DFT results

| Crystal | Case | Functional | Remark | Deformation energy of the surface [eV] | Interaction energy of the deformed adsorbate and surface [eV] | Nonlocal dispersion term of the adsorption energy [eV] | Zero-point energy change on adsorption [eV] | Highest harmonic wavenumber of the adsorbate [cm-1] |
|---|---|---|---|---|---|---|---|---|
| atomic H adsorbed on α-cristobalite SiO2(101) with 4.9 Si-H per nm² | areal density of adsorbates: 0.61 nm⁻² | r2SCAN+rVV10 | at best metastable, as a reacted form is lower in r2SCAN+rVV10 | 0.00 | -0.08 | -0.03 | 0.03 | 202 |